PBE+D3(BJ) run on MgPb in P4/mmm, (001) biaxial strain, ε∥ = +3.6%, ε⊥ = 0 finished: DOS near EF (about ±0.2 eV) = 0.460 states/eV per atom, Fermi-surface average of vF = 12.08 10⁵ m/s, mean in-plane stress σ∥ (positive = tensile) = 2.765 GPa
optB88-vdW run on ZrV2N3 in I4/mmm (remark: doubtful: it includes the strain energy of another functional's geometry) finished: E_f = -1.4 eV atom⁻¹
rSCAN run on greenockite (cadmium monosulfide), (11-20) biaxial strain, ε∥ = +2.4%, ε⊥ = 0 finished: hole effective mass (harmonic mean over directions) = 0.381 m₀; vs expt.: unstrained CdS (P63mc): hole mass = 0.8 m_e (300 K)
DFT-PBEsol run on RuMoWTiO8 in Pm finished: DOS near EF (about ±0.4 eV) = 0.427 states/eV per atom, spin polarization near EF = 6.56 %